MS1 predicts that Ru2SrS4O2 (space group C2, no. 5) (ε_biax = -1% in the (001) plane) has a theoretical band gap of 0.0 eV.
PET-OMat-S (machine-learned potential) gives CdAg3 (space group P-6m2) a volume of 19 Å³/atom.